[DFT-r2SCAN] Ti2NbAl3 (Cmmm), (100) surface, 9.9 Å film: WF = 4.08 eV
[DFT-HSE06] Ni5Pt3 (P4/mmm): magnetic moment = 0.71 μB per atom
[DFT-HSE06] Zn2PtY3 (P-3m1): mean density of states in a window of roughly ±0.2 eV centred on EF = 0.497 states/eV per atom
[DFT-r2SCAN] Ga4N3P, (11-20)-oriented slab, about 8 Å thick (on the ordered crystal's own axes): calculated min. direct gap = 0.736 eV
[r2SCAN+SOC] Sc4RuAg (P4/mmm), neutral Sc vacancy (next to 4 Ag and 9 Sc), 24-atom cell, from the pure elements: E_form = 1.41 eV
[PET-OMat-S (machine-learned potential)] AlCdAgTe3(010) surface (Cm), 11.1 Å film: surface energy = 0.20 J/m²
[SevenNet-0 (machine-learned potential)] InCuSrS3 (P21/m) (remark: without LO-TO splitting): top zone-centre optical mode = 261 1/cm
[r2SCAN+D3(BJ)] AgNCO (Cmcm), neutral nitrogen vacancy, 32-atom cell, from the pure elements: E_form = -0.80 eV
[DFT-PBEsol] CsReCl6 (R-3), (11-20) surface, 4.7 Å film: maximum spin magnetic moment on a single atom = 1.236 μ_B
[DFT-r2SCAN] HNiOCl (P63mc): magnetic moment = 0.50 μB per atom
[BLYP] RuCo2Ni3Al6 (P2/m), (100) surface, 12.1 Å film: WF = 4.21 eV
[DFT-r2SCAN] Zr3Ti3NbN7 (Cm), O substituting for N (site 1 of 7), 1 in 21: cell length a = 10.36 Å, cell length b = 3.129 Å, lattice constant c = 9.392 Å, mean dopant-site bond length (CN = 6) = 2.296 Å, relative variation of the volume per atom = 0.081 %
[DFT-r2SCAN] Cu3Pt(100) surface (I4/mmm), 9.3 Å film: surface energy = 1.90 J/m²
[DFT-r2SCAN] Al3In5Ba2 (P-4m2): mean density of states in a window of roughly ±0.4 eV centred on EF = 0.270 states/eV per atom
[SCAN+rVV10] BiAsSe3, neutral selenium vacancy (next to 3 Bi) in a sheet, 45-atom cell, from the pure elements (remark: doubtful: it includes the strain energy of another functional's geometry): E_form = 1.05 eV
[r2SCAN+rVV10] SnGe7 (C2/m), neutral germanium-on-tin antisite, 32-atom cell: mean density of states in a window of roughly ±0.4 eV centred on EF = 0.034 states/eV per atom
[DFT (LDA)] NiZrSi2 (Cmcm): mean density of states in a window of roughly ±0.4 eV centred on EF = 0.251 states/eV per atom
[DFT-PBEsol] MgCd4Se2Te3 (R3m): calculated min. direct gap = 0.344 eV
[DFT-r2SCAN] CaAgGa3 (Fmm2): V/N = 19.9 Å³/atom
[DFT-r2SCAN] AgAlS2 (P3m1), Sn substituting for S (4-fold site), 1 in 18: substitution energy = 4.32 eV
[DFT-HSE06] In8TeS2Se5, two-dimensional crystal: calculated widest DOS gap near the Fermi level EF = 2.273 eV, calculated E_gap (HOMO-LUMO) = 2.273 eV
[DFT-HSE06] Zn8RhMg3 (Cm), neutral zinc vacancy (site 3 of 4), 36-atom cell, from the pure elements (remark: doubtful: it includes the strain energy of another functional's geometry): E_form = 0.10 eV
[r2SCAN+SOC] TaSnSe2 (P-6m2), (11-20) surface, 6.8 Å film: WF = 4.39 eV
[DFT-HSE06] AgYBaSSe2 (Cmcm): hole effective mass (harmonic mean over directions) = 0.454 m0
[DFT-HSE06] GaLa6Sb2(10-10) surface (P-62m), 7.4 Å film: calculated bandgap = 0.00 eV
[r2SCAN+SOC] Mo6VTa (P4/mmm), niobium at the tantalum position, 1 in 4: substitution energy = 0.15 eV
[DFT-r2SCAN] Ca2Ni4InSi3 (P-4m2), neutral Si vacancy (4-fold site), 30-atom cell: mean outward displacement of first-shell atoms from the defect site = 0.331 Å, largest displacement of a host atom = 0.352 Å
[MACE-MPA-0 (machine-learned potential)] Pb3SrS4 (Cmmm), antimony at the sulfur position (next to 5 Pb and 1 Sr), 1 in 16: substitution energy = 1.90 eV
[DFT-r2SCAN] InBi2O4F (C2/m): calculated min. direct gap = 2.777 eV
[DFT-PBEsol] BiGa2In6(110) surface (C2/m), 8.5 Å film: WF = 3.80 eV
[r2SCAN+rVV10] BiSc3Se4TeS (Cm): density = 5.237 g/cc, mean distance to the closest neighbouring atom = 2.695 Å, cell length a = 19.21 Å, cell length b = 3.939 Å, lattice constant c = 6.912 Å, cell angle beta (conventional cell) = 96.46 deg
[DFT (LDA)] Ni2ScSb(10-10) surface (P63/mmc), 10.9 Å film: WF = 3.70 eV